Computed values

| compound | symmetry | case | method | remark | isotropic HFCC of ²⁹Si [MHz] | A_dip(²⁹Si) (A∥ = A_iso + 2A_dip) [MHz] |
|---|---|---|---|---|---|---|
| 4H-silicon carbide | - | Si-on-C antisite defect paired with Ti substituting for Si, 4H polytype, charge -1, spin 1/2, on the quasi-cubic site of C and the quasi-cubic site of Si, about Cs symmetry, nucleus: Si with 4 C at 1.84 to 1.89 Å, 3.16 Å from the atom with the most spin, mean of 2 alike | PBEsol on HSE06 geometries | the isotropic part lacks core polarization | -18.4 | -0.67 |
| silicon-I | - | Au substitutional paired with a Se substitutional, charge +2, spin 1/2, about Cs symmetry, nucleus: Si with 4 Si at 2.34 to 2.37 Å, 6.08 Å from the atom with the most spin, mean of 2 alike | HSE06 | the isotropic part lacks core polarization | -13.7 | -4.69 |
| zinc-blende SiGe | F-43m | Sn on Ge's site next to a vacancy of Si, an ordered alloy, charge 0, spin 1, about C3v symmetry, nucleus: Si with 3 Ge at 2.39 to 2.44 Å and 1 Sn at 2.70 Å, 4.31 Å from the atom with the most spin, mean of 3 alike | PBEsol on HSE06 geometries | the ground state is unsure; probably depends on the cell's size; the isotropic part lacks core polarization | -18.9 | -3.18 |
| alpha-quartz silicon dioxide | - | B substituting for Si paired with Hf substituting for Si, charge 0, spin 1/2, about C1 symmetry, nucleus: Si with 4 O at 1.60 to 1.62 Å, 3.35 Å from the atom with the most spin | DD-PBE0 on HSE06 geometries | the isotropic part lacks core polarization | 0.49 | -0.31 |
| β-silicon nitride | P63/m, #176 | Si-on-N antisite defect paired with Ti substituting for Si, charge +2, spin 3/2, on the N site with 3 Si at a mean 1.74 Å, about Cs symmetry, nucleus: Si with 3 N at 1.73 to 1.76 Å, 2.56 Å from the atom with the most spin, mean of 2 alike | HSE06 | the ground state is unsure; the isotropic part lacks core polarization | -60.1 | -6.07 |
| sinoite (disilicon dinitride oxide) | - | C substituting for N paired with C substituting for N, charge 0, spin 1, about C1 symmetry, nucleus: Si with 1 O at 1.62 Å, 1 N at 1.72 Å and 2 C at 1.81 to 1.82 Å, 1.82 Å from the atom with the most spin | r2SCAN on HSE06 geometries | the isotropic part lacks core polarization | 32.1 | -1.11 |